Simulation summary

crystal  space group  functional  remark  result
hexagonal Al$_3$CoMg$_3$Ge$_2$  P$\bar{6}$2m, hexagonal  r2SCAN  -  energy of formation -0.21 eV per atom
triclinic Zn$_2$AuSr$_8$  P$\bar{1}$, triclinic  r2SCAN  -  nearest neighbours (Sr–Au) 3.06 Å; nearest neighbours (Sr–Zn) 3.23 Å
PbTiO3  C2/c  r2SCAN  -  electron density of states mass 3.1 m_e; effective density of conduction states at 300 K 1.4e+20 per cm³; distance to the next conduction band 0.04 eV; hole mass 1.5 m_e; hole density of states mass 2.8 m_e; effective density of valence states at 300 K 1.2e+20 per cm³
La4Pd2O  I4/mmm  r2SCAN  -  states at the Fermi level per eV per atom of its element (La 5d) 1.06; states at the Fermi level per eV per atom of its element (La 4f) 0.079; states at the Fermi level per eV per atom of its element (Pd 4d) 0.16; states at the Fermi level per eV per atom of its element (O 2p) 0.019
BaSc2Pt2  I4/mmm  r2SCAN  -  field gradient Vzz (Ba) 5.63 ×10²¹ V/m²; field gradient's asymmetry (Ba) 0.00; quadrupole coupling size (Ba) 32.2 MHz; highest NQR line (Ba) 16.1 MHz; field gradient Vzz (Sc) 2.99 ×10²¹ V/m²; field gradient's asymmetry (Sc) 0.00
triclinic Ti$_4$FeCoS$_8$  P$\bar{1}$, triclinic  r2SCAN  -  resistivity times mean free path along worst axis 52.7 ×10⁻¹⁶ Ω m²; spin polarisation of current -19 %
Zr8Pd3Zn  P4/mmm  r2SCAN  -  interband ε2 (0.5 eV) 56; interband ε2 (0.75 eV) 40; interband ε2 (1 eV) 40; interband ε2 (1.25 eV) 31; interband ε2 (1.5 eV) 32; interband ε2 (2 eV) 27
triclinic SrBi$_6$O$_{20}$P$_4$  P$\bar{1}$, triclinic  r²SCAN shifted to the HSE06 gap+SOC  -  refractive index at long wavelengths 2.05; electronic permittivity 4.21; refractive index at 589 nm 2.11; birefringence at long wavelengths 0.056; birefringence at 589 nm 0.064; Abbe number 25
trigonal RuKIO$_6$  P312, trigonal  r2SCAN  -  mean Bader basin volume (K) 20.8 Å³; mean Bader basin volume (Ru) 11.0 Å³; mean Bader basin volume (I) 9.3 Å³; mean Bader basin volume (O) 15.7 Å³
tetragonal Al$_3$PdLa  I$\bar{4}$m2, tetragonal  r2SCAN  -  electrons per atom (filled shells, La 5d) 2.2; band centre from the Fermi level (filled shells, La 5d) -1.91 eV; electrons per atom (filled shells, La 4f) 0.1; band centre from the Fermi level (filled shells, La 4f) -1.60 eV; electrons per atom (filled shells, Pd 4d) 9.3; band centre from the Fermi level (filled shells, Pd 4d) -3.23 eV
monoclinic V$_3$SBr$_4$Cl$_3$  Cm, monoclinic  r²SCAN+U+rVV10  -  volume 24.1 Å³ per atom
trigonal BaP2Pd2Sr  #164  r2SCAN  -  unscreened plasma energy of free electrons 4.58 eV; least unscreened plasma energy over polarisations 0.81 eV; lowest plasmon 3.25 eV; width of clear window above plasmon 0.00 eV; plasmonic quality −ε1/ε2 at 633 nm 0.00; sunlight absorbed by an opaque piece 48 %
rhombohedral Cu$_4$MgSc$_3$  R$\bar{3}$m, rhombohedral  r2SCAN  -  bulk modulus 90 GPa
Y4ScIn2  R-3m  r2SCAN  -  mean Bader basin volume (Y) 22.7 Å³; mean Bader basin volume (Sc) 18.0 Å³; mean Bader basin volume (In) 45.8 Å³
YNi2Al10  Cmcm  r2SCAN  -  reflectance (450 nm) 64 %; reflectance (550 nm) 66 %; reflectance (633 nm) 67 %; reflectance (650 nm) 68 %
tetragonal InCu$_2$KF$_8$  I422, tetragonal  r²SCAN+U  -  energy of formation -2.39 eV per atom
monoclinic TmO$_2$H$_2$Br  P2$_1$/m, monoclinic  r²SCAN+rVV10  4f levels left out  computed band gap 4.45 eV
orthorhombic FeVSc  Imma, orthorhombic  r2SCAN  -  log moment slope with log volume 1.59; hydrostatic bulk modulus 98.9 GPa
PbPt2O4  P-1  r2SCAN  -  mean Bader basin volume (Pb) 20.0 Å³; mean Bader basin volume (Pt) 14.9 Å³; mean Bader basin volume (O) 10.9 Å³
Ti5Ru4Zn  P4/mmm  r2SCAN  -  reflectance (450 nm) 60 %; reflectance (550 nm) 58 %; reflectance (633 nm) 58 %; reflectance (650 nm) 57 %
triclinic C$_{26}$H$_{36}$Cd$_2$N$_2$S$_6$  P$\bar{1}$, triclinic  r2SCAN  -  r2SCAN gap without the coupling 2.90 eV
perovskite PuCrO$_3$  -  r²SCAN+U  -  energy of formation -3.01 eV per atom
HfCo6P4  P-6m2  r2SCAN  -  elastic constant (C11) 389 GPa; elastic constant (C12) 145 GPa; elastic constant (C13) 149 GPa; elastic constant (C33) 380 GPa; elastic constant (C44) 89.4 GPa
monoclinic ZnV$_3$O$_{13}$P$_3$  P2$_1$, monoclinic  r²SCAN+U  -  density 3.58 g/cm³
triclinic C$_{14}$H$_{16}$N$_{10}$O$_8$S$_2$  P$\bar{1}$, triclinic  r²SCAN+SOC  -  valence spin splitting 0.00 meV; valence spin splitting coefficient α 0.00 eV Å; conduction spin splitting 0.00 meV; conduction spin splitting coefficient α 0.00 eV Å
CsRbRhF6  P3m1  r2SCAN  -  net moment 0.00 μB per atom
Pr2Ni2In  P4/mbm  r2SCAN  -  unscreened plasma energy of free electrons 3.58 eV; least unscreened plasma energy over polarisations 3.24 eV; lowest plasmon 12.73 eV; plasmonic quality −ε1/ε2 at 633 nm 0.09; sunlight absorbed by an opaque piece 38 %; daylight through a 10 nm film 22 %
Zr4Te5Se  C2/m  r²SCAN+rVV10  -  electrons per atom (filled shells, Zr 4d) 3.1; band centre from the Fermi level (filled shells, Zr 4d) -2.96 eV; electrons per atom (filled shells, Te 5s) 1.8; band centre from the Fermi level (filled shells, Te 5s) -11.46 eV; electrons per atom (filled shells, Te 5p) 4.4; band centre from the Fermi level (filled shells, Te 5p) -3.07 eV
rhombohedral ScPb$_2$NaO$_6$  R3, rhombohedral  HSE06  -  computed band gap 2.01 eV
monoclinic IrNi$_3$Co$_6$  P2$_1$/m, monoclinic  r2SCAN  -  magnetisation 1.48 T; spin polarisation at Fermi level -53 %
CsH2F3  P212121  r²SCAN+SOC  -  valence spin splitting 2 meV; conduction spin splitting 0.00 meV
monoclinic HfMgY$_2$O$_6$  P2$_1$/c, monoclinic  r²SCAN shifted to the HSE06 gap  -  onset of direct absorption at 1 per μm 6.74 eV; computed onset above band gap 0.32 eV; onset of direct absorption at 10 per μm 7.04 eV; direct absorption at 589 nm 0.00 per μm; efficiency of an ideal solar cell 0.5 μm thick by direct absorption 0.0 %